Simulation summary

Compound; Symmetry; System; Theory; Remark; Result
α-cristobalite SiO2(101) with a single-silanol density of 4.9 nm⁻²; -; "band of the bend of OH bonded to Hf and Ta (mixed with the Hf-O stretch of O bonded to Hf and Ta; the lower in wavenumber of 2 such; one mode per cell) at the reacting site after the step Ta-O-H* + HfCl4 → Ta-O-HfCl3* + HCl (earlier: TaCl5 binds at O-H and loses Cl as HCl, then H2O replaces the grafted group's Cl with OH, releasing HCl (four times)), computational cell 1.6 nm² in area"; r2SCAN+rVV10; the product may have lower forms; band composition (share of the assigned motion) 51 %
cubic In2O3; -; Fe incorporated on the In sublattice (Fe_In), In(S6) site, +1 charge state, 4 unpaired electrons, without free-carrier scattering, defect density 1×10^20 cm^-3, at 300 K, relaxation-time approx.; PBEsol (partly with r2SCAN force constants) + T-matrix and Boltzmann transport; "the same calculation in r2SCAN missed its lab check on dopants that give free carriers; the defect's scattering is probably a little low; leaves out scattering by the defect's spin or reorientation; the change in the bonds probably reaches beyond the atoms calculated"; "frequency below which phonons carry 50% of the heat 1.3 THz; phonon mean-free-path threshold below which 50% of heat conduction occurs 120 nm"
VSi2; #180; interstitial He diffusion, maximum over directions, along [001], 1 bar of helium, treated as a dilute solid solution with no compound phases; PBEsol + harmonic transition-state theory on rescaled r2SCAN geometries and vibrations; "not checked against measurements; rough, as the barrier is comparable to kT; reaching this path from the most stable site may cost more"; "log10 P (permeability in atoms/m/s, T = 100 °C) -52.8; log10 P (permeability in atoms/m/s, T = 400 °C) -22.1; log10 P (permeability in atoms/m/s, T = 800 °C) -7.8"
baddeleyite-type HfO2; -; C-Sn pair (C_O–Sn_Hf), O site in a shell of 3 Hf, mean radius 2.08 Å, charge states +2 and +1 with net moments of 0 μB and 1 μB respectively, the +1 state being metastable; r²SCAN; "it has rearranged away from the named sites; one charge is never the lowest (negative U); such values missed their lab check"; "relaxation energy in charge state +2, from the equilibrium geometry of charge state +1 1.11 eV; electron–phonon coupling strength (Huang–Rhys factor) in charge state +2, from the geometry of charge state +1 37; effective phonon energy at charge +2, +2/+1 configuration coordinate 24 meV; effective phonon energy at charge +1, +2/+1 configuration coordinate 19 meV"
sapphire (Al2O3); -; La-O pair (La_Al–O_i), charge +1, spin 1/2, about C1 symmetry, nucleus: Al with 6 O at 1.77 to 1.96 Å, 1.78 Å from the atom with the most spin; HSE06; the isotropic part lacks core polarization; "smallest-magnitude principal component of A(²⁷Al) -12.6 MHz; principal ²⁷Al hyperfine coupling of second-largest magnitude -16.9 MHz; principal ²⁷Al hyperfine coupling of largest magnitude -17.7 MHz"
one Ag atom adsorbed on the Au(111) slab with an applied equibiaxial tensile strain of 1.5%; -; -; GGA-PBEsol; not checked against measurements; hopping diffusion barrier E_hop along the lowest-barrier direction 0.105 eV
initially bare Mo(211), after adsorbing 2.1 Br per nm²; -; 0.97 nm² cell; RPBE//r2SCAN+rVV10; "its electronic state is in doubt; r2SCAN+rVV10 missed its lab check on level shifts; r2SCAN+rVV10's magnetism here may be an artefact"; "surface work function 4.24 eV; shift in work function (ΔΦ) caused by the surface modification 0.31 eV"
2H-AlN; -; Hf-vacancy pair (Hf_Al–v_N), charge 0, spin 1, about Cs symmetry, nucleus: N with 4 Al at 1.87 to 1.91 Å, 3.57 Å from the atom with the most spin, mean of 2 alike; PBEsol on HSE06 geometries; -; "isotropic ¹⁴N hfcc 9.47 MHz; axial part b of the ¹⁴N hyperfine interaction (A∥ = a_iso + 2b) 1.27 MHz; ¹⁴N nuclear quadrupole coupling constant -0.17 MHz; Voronoi spin population of the atom 0.059 electrons"
(0001) surface of β-Si3N4 covered by 6.0 NH2 and 6.0 NH per nm²; -; "reaction N-SiH2(NEt2)* + NH2 → N-SiH2(NH2)* + NEt2 (ligand's substitution by a radical; following N-H* + SiH2(NEt2)2 → N-SiH2(NEt2)* + HNEt2; the grafted Si is bonded to one NH of the surface), slab model with a 1.50 nm² lateral cell"; r2SCAN+rVV10; the surface has already gained unpaired spins; zero-point energy correction to the adsorption energy before reaction 0.14 eV
amorphous In-Zn mixed oxide with a molar In-to-Zn ratio of 1:3; -; "In atom (bonded to 5 O; to 6 O without the defect; 2.65 Å from the defect) at an O vacancy holding two H (charge +2; as one H on metal and a hydroxyl; the missing O was bonded to 3 In and 1 Zn; nearest metals Zn at 1.7 Å, In at 2.0 Å, In at 2.6 Å, In at 3.0 Å and In at 3.6 Å)"; r²SCAN; "not checked against measurements; a learned potential made the glass; without the cell's charged background, about 0.2 eV higher per unit of positive charge; with the core hole its sign may differ"; "initial-state contribution to the In 1s binding energy shift from the average over In atoms in the defect-free film 0.14 eV; change in the atom's initial-state In 1s binding energy on introducing the defect 0.15 eV"
interstitial Mo in amorphous La2Si2O7; -; q = 0, ensemble mean over amorphous models, lowest-energy site in each; PBEsol on r2SCAN geometries; "not checked against measurements; a learned potential made the glass"; "solution energy with respect to elemental bulk Mo 4.51 eV; incorporation energy relative to an isolated Mo atom -2.60 eV"
CH3C(CH2)CH3* → CH3C(CH2)CH2* + H* on Al/Cu-terminated θ-CuAl2(101); -; -; harmonic transition-state theory on RPBE//rev-vdW-DF2; the surface itself rearranges; 300 °C reverse rate constant per site at unit coverages, log10(k/s⁻¹) 9.6
cubic Sc2O3; Ia-3; In migration by the vacancy mechanism, path: the lowest for long-range travel, on Sc's site, paired with a vacancy of Sc, charge -3; r²SCAN; "a rival form or path lies close; not checked against measurements"; "migration volume ΔV_m = ∂E_m/∂P -0.3 Å3; minimum ∂E_m/∂ε_biax over orientations, (001) plane, tensile strain positive -67 meV/%; biaxial strain sensitivity of the activation energy for migration, (001) plane, tension positive, signed maximum over orientations 84 meV/%; minimum strain derivative of the migration barrier over orientations, uniaxial stress along [110] (tensile strain positive) -58 meV/%; maximum strain derivative of the migration barrier over orientations, uniaxial stress along [110] (tensile strain positive) 99 meV/%"
a-SiC:H (42 at.% H, Si40C44H60); -; reaction Si-C + HBr → Si-Br + H-C of one molecule with one Si-C bond, lowest among the bonds of this kind examined; r2SCAN+rVV10; "barely checked against measurements; the glass is a bond-switching model; probably about 0.2 eV too low, to judge by coupled cluster on molecules"; energy of the activated complex relative to the free gas and the bare glass 0.48 eV
one Cl atom on a suspended h-BN monolayer with a B-centred tetravacancy (the B and its three nearest neighbours removed); -; -; rev-vdW-DF2 on r2SCAN+rVV10 geometries; "r2SCAN+rVV10 missed the one such barrier measured; bonds of the sheet break open; partly strain, at r2SCAN+rVV10's lattice constant"; "ΔE from the free atom to the saddle point for through-sheet diffusion -1.31 eV; transition-state energy for crossing the sheet vs. ½ Cl2 0.11 eV; transition-state energy for passing through, relative to an adatom on the pristine sheet -0.57 eV"
ordered In0.25Al0.75P; #215; Au interstitial defect (Au_i), chemically ordered alloy; DD-RSH-CAM; "a lower state may be missing; this method missed its lab check on levels"; spectral width of the emission at T = 300 K (h⁺ capture, initial q = 0) 0.38 eV